Formula  Space group  Case  experimental value  Method  Néel temperature by the fit to orders [K]
NaMnBi  P4/nmm  transition: Néel  Néel temperature 375 K (PbFCl type)  r2SCAN+rVV10 fit to orders, Monte Carlo  361